Simulation summary

We ran DFT-r2SCAN on Os2SnSi3 (C2221, orthorhombic) and found that its ΔHf is -0.17 eV atom⁻¹.
We ran DFT-HSE06 on Ag5GaSi2O8 (P-4, tetragonal) and found that its computed bandgap is 1.94 eV.
We ran DFT-HSE06 on PaBO4 (I41/amd, tetragonal) and found that its computed bandgap is 4.27 eV.
When BaCd2Te3 (Pmn21) (carriers: holes) is calculated with HSE06 with spin-orbit coupling where it matters, at 300 K, the HSE06 density-of-states hole mass mdh is 0.58 mₑ.
When CsIr4GaAl2Ge (P4/nmm, tetragonal) is calculated with r2SCAN+rVV10, the shear modulus is 46 GPa and the elastic modulus is 111 GPa.
When Dy7O9F3 (R3) is calculated with DFT-r2SCAN, the bulk elastic modulus is 148 GPa.
When silver ditungstate (Ag2W2O7) (Fd-3m, cubic) is calculated with r2SCAN+U, the magnetization M is 0.00 Bohr magnetons per atom.
When K10Cd5OTe9 (C2/m, monoclinic) is calculated with r2SCAN+rVV10, the mass density is 3.96 g/cm³, the formation energy with respect to competing phases is 43 meV atom⁻¹ and the crystal binding energy relative to isolated atoms is 2.68 eV atom⁻¹.
We ran r2SCAN+rVV10 on Sc3In3Se4S2 (P-3m1) and found that its shear modulus is 29 GPa and its elastic modulus is 73 GPa.
When LiPaO3 (Cmcm, orthorhombic) is calculated with DFT-HSE06, the computed bandgap is 4.25 eV.
When Li4Mg2Mn2Sc3AlO12 (P2, monoclinic) is calculated with r2SCAN+U, the mass density is 3.85 g/cm³ and the formation energy with respect to competing phases is 53 meV atom⁻¹.
When KYTh2O6 (P-3m1) is calculated with DFT-r2SCAN, the area-weighted mean surface energy from the Wulff construction is 0.68 J/m², the area fraction of the dominant facet family in the Wulff shape is 71 %, the Wulff shape flatness is 1.25, the elongation of the equilibrium morphology is 1, the sphericity of the Wulff shape is 0.85 and the ΔEf (5 nm particle) is -3.510 eV atom⁻¹.
We ran DFT-r2SCAN on KTa3InSb4 (P6/mmm, hexagonal) and found that its mass density is 7.32 g/cm³, its formation energy with respect to competing phases is 93 meV atom⁻¹, its crystal binding energy relative to isolated atoms is 4.34 eV atom⁻¹ and its DOS at EF is 0.23 per eV per atom.
We ran DFT-HSE06 on Cu2SiSe3 (P31) and found that its ΔHf is -0.42 eV atom⁻¹.
We ran DFT-r2SCAN on Sr2CaPtAsTe2 (P63/mmc, hexagonal) and found that its ΔHf is -1.58 eV atom⁻¹.
When silicon carbide (SiC) (Pa-3, cubic) is calculated with DFT-r2SCAN, the shear modulus is 202 GPa and the elastic modulus is 460 GPa. As measured, SiC (alpha, P63mc) has a shear modulus of 192 GPa (293 K). As measured, SiC (α, P63mc) has a Young's modulus of 450 GPa (pressureless-sintered dense commercial ceramic).